RuPb2 in No. 136 | HSE06 hybrid DFT | theoretical electronic band gap 0.00 eV
MgV2Ir3 in P4/mmm | HISS | theoretical electronic band gap 0.00 eV
Co2NiAl5 in I4mm | r2SCAN meta-GGA | theoretical electronic band gap 0.00 eV
Sc5AgS8 in No. 216 | SCAN0 | theoretical electronic band gap 3.39 eV